DFT results

## CuGa2AsSe2 [Cm], (010) surface, slab: large
DFT-r2SCAN results
r2SCAN-calculated oxygen adsorption energy ΔE_O: 1.191 eV
adsorption energy of OOH calculated with the r²SCAN functional: 3.45 eV
difference in adsorption energy (O minus OOH) at the r2SCAN level: -2.26 eV

## Hf3ZnN [Cmcm], interstitial F
DFT-r2SCAN results
single-atom fluorine binding energy in the host: 3.09 eV
volume change on inserting one F atom: 7.0 Å3
F-induced change in net cell magnetic moment (one atom added): 0.00 Bohr magnetons